DFT results

According to rev-vdW-DF2//r²SCAN+rVV10, the removal of one surface atom as TiCl4(g) on HCl-treated TiO₂ anatase (001) (bare before treatment, 10.9 HCl/nm² adsorbed) (1.28 nm² supercell) (remark: not checked against measurements; a rebuilt layer, which a real surface needn't reach; an upper bound; the starting surface has a lower form) has a ΔE_removal at the most favorable site found, with any ligands drawn from the surface of 0.71 eV.
At the HSE06 on r²SCAN geometries level, a Ga atom (bonded to 4 O; 3.95 Å from the defect) at an O vacancy (charge +2; the missing O was bonded to 2 Ga and 1 Zn; nearest metals Ga at 2.3 Å, Zn at 2.4 Å, Ga at 2.6 Å, Ga at 3.5 Å and Ga at 3.6 Å) in amorphous In-Ga-Zn oxide (In:Ga:Zn = 1:4:1) (remark: such values missed their lab check; a learned potential made the glass) shows a nuclear quadrupole coupling constant C_Q of ⁷¹Ga of -22.0 MHz.